According to r2SCAN+rVV10, the reaction Mo(CO)6 → Mo(CO)5* + CO on dried amorphous SiO$_{2}$ surface exposing strained Si sites (free OH density 1.4 nm⁻²) (1.45 nm² supercell) (remark: one patch of a glass that a learned potential made; the slab has a lower form) has a length of the new Mo-O bond in the product of 2.41 Å.

At the r2SCAN+rVV10 level, the reaction O-H* + Mo(NMe2)4 → O-Mo(NMe2)3* + HNMe2 (Mo(NMe2)4 = tetrakis(dimethylamido)molybdenum) on amorphous TiO2 with 4.1 OH per nm² (1.46 nm² cell) (remark: one patch of a glass that a learned potential made) shows a length of the new Mo-O bond in the product of 1.86 Å.